Computed values

With DFT-r2SCAN, we obtain for NaAuGe in Imm2 a bulk modulus K of 61 GPa.